DFT results

stannite-type Cu<sub>2</sub>MgS<sub>4</sub>Sn by phonons at Γ and the response to a field (r²SCAN) -> low-frequency dielectric constant used as input to AMSET 10.0, effective PO phonon energy ħω_PO 37 meV